Formula; Space group; Theory; Largest screened d-shell local moment in the paramagnetic phase [Bohr magnetons]; Maximum instantaneous local moment of a d shell [Bohr magnetons]; Quasiparticle mass enhancement
Ge3 Ru4 V1; I4/mmm; PBEsol+DMFT; 0.793; 1.874; 1.596